DFT results

Na2S (Pnma), (001)-oriented surface, 4.2 Å film by HSE06@PBE => E_vac − E_CBM 1.29 eV
NaI, film with its surfaces parallel to the (110) planes, about 11 Å thick, with Rb for the outermost Na by PBEsol+D3(BJ) => E_vac − E_CBM 0.47 eV
B2 KI, (110)-oriented surface, 15.4 Å film by PBE+SOC => E_vac − E_CBM 1.55 eV [experimental value: KI (Fm-3m): electron affinity 1.1 eV]
orthorhombic Cu2GeSe3 (Imm2), (100)-oriented surface, 4.0 Å film by PBE+D3(BJ) => E_vac − E_CBM 4.16 eV